the reactant complex of the gas-phase abstraction Cu(P(CH3)3)(acac) + Cl → Cu(P(CH2)(CH3)2)(acac) + HCl, doublet; acac: acetylacetonate by PBE0-D3(BJ)//ωB97X-D3(BJ) (remark: not checked against measurements) -> enthalpy at 298 K relative to the separated reactants -240.2 kJ/mol
alpha-cristobalite SiO2 (101) surface, single silanol coverage 4.9 /nm², reaction O-Mn(EtCp)* + H2S → O-Mn(SH)* + EtCpH (co-reactant's ligand exchange; following O-H* + Mn(EtCp)2 → O-Mn(EtCp)* + EtCpH; the grafted Mn is bonded to one O and one OH of the surface), 1.63 nm² simulation cell by r²SCAN+rVV10 -> zero-point correction to the activation barrier (from the adsorbed state) -0.09 eV, zero-point correction to the transition-state energy (relative to the separated reactants) -0.03 eV, zero-point correction to the adsorption energy before reaction 0.06 eV, zero-point correction to the reaction energy (from the separated reactants to the separated products) 0.10 eV
ordered Mg0.25Zn0.75Se [P-43m, no. 215], P replacing Mg (P_Mg), ordered phase of the alloy by r²SCAN -> distance from the P atom to its nearest neighbour, Se (charge 0) 2.52 Å, displacement of the P atom from the lattice site (charge 0) 0.65 Å, distance from the P atom to its nearest neighbour, Zn (charge -1) 2.36 Å, displacement of the P atom from the lattice site (charge -1) 0.83 Å
gaseous SrMe, name: methylstrontium by binary-encounter-Bethe (BEB) theory on G0W0 levels//ωB97X-D3(BJ) (remark: this method missed its lab check) -> peak total electron-impact ionization cross section 10.1 Å²
an intermediate of the gas-phase ligand exchange Ti(N(CH3)2)2Cl2 + Al(CH3)3 → Ti(N(CH3)2)2(CH3)Cl + Al(CH3)2Cl, singlet, with both the old and the new bonds by ωB97X-D3(BJ) -> Ti-Cl distance (bond that the reaction breaks) 2.55 Å, Ti-Cl Mayer bond order (bond that the reaction breaks) 0.53, Al-C distance (bond that the reaction breaks) 2.10 Å, Al-C Mayer bond order (bond that the reaction breaks) 0.60, Ti-C distance (bond that the reaction forms) 2.31 Å, Ti-C Mayer bond order (bond that the reaction forms) 0.61
AlN(10-10) with every surface Al capped by one NH2 and every surface N by one H, reaction N-H* + AlH3(NMe3) → N-AlH2(NMe3)* + H2 (first ligand exchange), computational cell spanning 0.93 nm^2 by rev-vdW-DF2//r²SCAN+rVV10 (remark: not checked against measurements) -> adsorption energy before reaction (negative if bound) -0.89 eV, reaction energy (from the separated reactants to the separated products, at the best site found) -1.64 eV
beta-Ga2O3 [C2/m, no. 12], C replacing O (C_O), three-coordinated O site next to two tetrahedral Ga, q = -1, 1 unpaired electron, carrier scattering omitted, defect concentration 1×10²⁰ cm⁻³ by PBEsol (partly with r²SCAN force constants) + T-matrix and Boltzmann transport (remark: the same calculation in r2SCAN missed its lab check on dopants that give free carriers; leaves out scattering by the defect's spin or reorientation) -> mean phonon-defect scattering rate from the mass change alone (1.5 THz) 0.0013 ns⁻¹, mean phonon-defect scattering rate from the mass change alone (2 THz) 0.0049 ns⁻¹, mean phonon-defect scattering rate from the mass change alone (3 THz) 0.029 ns⁻¹, mean phonon-defect scattering rate from the mass change alone (4 THz) 0.082 ns⁻¹, mean phonon-defect scattering rate from the mass change alone (6 THz) 4.7 ns⁻¹
GaN, complex formed by Mn replacing Ga and F replacing N (Mn_Ga–F_N), charge +2, spin 2, about Cs symmetry, nucleus: Ga with 4 N at 1.94 to 1.98 Å, 3.14 Å from the atom with the most spin, mean of 2 alike by HSE06 (remark: the isotropic part lacks core polarization) -> principal ⁶⁹Ga hyperfine value (smallest in size) 14.7 MHz, principal ⁶⁹Ga hyperfine value (middle in size) 15.1 MHz, principal ⁶⁹Ga hyperfine value (largest in size) 18.5 MHz
Si-O cleavage by aqueous HF/HCl in a Si(OSiH3)(OH)F-OSiH3 cluster representing SiO2, 1 M pre-complexed etchant, +3 explicit H2O, associative route by ωB97M-V/SMD//B3LYP-D4 (remark: this method missed its lab check; in ωB97M-V/SMD it lies below a neighboring minimum, so is no barrier from that side) -> Gibbs energy of the second transition state relative to the separated reactants (H transfer, 25 °C) 37.9 kJ/mol
theta-Al2O3 [C2/m, no. 12], Hf replacing Al (Hf_Al), Al site type: 6 × O at mean 1.93 Å, spin polarization 1 μB at q = 0 and 0 μB at q = -1 by HSE06 + one-dimensional multiphonon theory (remark: such values missed their lab check badly, and real capture can be far faster) -> direct multiphonon capture cross-section at 300 K (electron capture at charge 0) 1.6e-15 cm², direct multiphonon capture cross-section at 150 K (electron capture at charge 0) 5.7e-16 cm², direct multiphonon capture cross-section at 450 K (electron capture at charge 0) 3.2e-15 cm², direct multiphonon capture coefficient at 300 K (electron capture at charge 0) 3.1e-08 cm³/s, activation energy of the capture cross-section near 300 K (electron capture at charge 0) 0.04 eV
acid hydrolysis of the Ge–Si bond in the SiGe cluster model GeH2(OH)-SiH3 by aqueous H3O⁺, with 3 extra water molecules treated explicitly, 1 mol L⁻¹ etchant, direct pathway involving no adduct by LC-ωPBE-D3(BJ)/SMD//B3LYP-D4 (remark: this method missed its lab check; the change with temperature is unreliable; probably too high, as the hydronium must stay beside the bond; ωB97M-V's barriers for Ge and SiGe are far above those from measured etch rates) -> log10 of the Eyring rate per bond in s⁻¹ (80 °C, 1 mol/L of etchant) -19.8, log10 of the Eyring rate per bond in s⁻¹ (160 °C, 1 mol/L of etchant) -15.6
non-crystalline InGaZnO4, O atom (bonded to 2 In and 1 Ga; 3.84 Å from the defect) at interstitial H (charge +1; as a hydroxyl; nearest metals Ga at 2.6 Å, In at 2.7 Å, In at 2.7 Å, Ga at 3.0 Å and Zn at 3.4 Å) by r²SCAN (remark: such values missed their lab check; a learned potential made the glass; includes a lasting rearrangement of the glass) -> quadrupole coupling C_Q of ¹⁷O 5.14 MHz, field-gradient asymmetry η 0.14
gaseous AlMe(NH2)2, name: diamido(methyl)aluminium by binary-encounter-Bethe (BEB) theory on G0W0 levels//ωB97X-D3(BJ) (remark: not checked against measurements) -> total electron-impact ionization cross section at 10 eV 0.0743 Å², total electron-impact ionization cross section at 12 eV 0.709 Å², total electron-impact ionization cross section at 15 eV 2.02 Å², total electron-impact ionization cross section at 20 eV 4.80 Å², total electron-impact ionization cross section at 30 eV 8.58 Å², total electron-impact ionization cross section at 50 eV 11.5 Å²
ZrSiO4 [I41/amd, no. 141], complex formed by La replacing Zr and La replacing Zr (La_Zr–La_Zr), charge -1, spin 1/2, about Cs symmetry, nucleus: O with 1 Si at 1.60 Å, 1 Zr at 2.14 Å and 1 La at 2.53 Å, 2.44 Å from the atom with the most spin by DD-PBE0 on HSE06 geometries -> isotropic ¹⁷O hyperfine coupling a -13.2 MHz, axial ¹⁷O hyperfine coupling b (A∥ = a + 2b) -32.3 MHz, quadrupole coupling eQVzz/h of ¹⁷O 4.05 MHz, net spin on the atom (in its Voronoi cell) 0.189 electrons
non-crystalline In–Ga–Zn oxide with [In]:[Ga]:[Zn] = 3:2:1, Ga atom (bonded to 4 O at 1.79 to 1.93 Å), quenched, defect-free, sample ID 4 by LAK on r²SCAN geometries (remark: such values missed their lab check; a learned potential made the glass) -> quadrupole coupling C_Q of ⁷¹Ga 22.6 MHz
WN [Pm-3m, no. 221], Nb replacing W (Nb_W), chemical-potential range limited by precipitation of the pure elements or by vacancies forming spontaneously, without other compounds as competing phases by r²SCAN (remark: not checked against measurements) -> solution energy (W-rich, Nb from bulk Nb) -0.90 eV, solution energy (N-rich, Nb from bulk Nb) -1.86 eV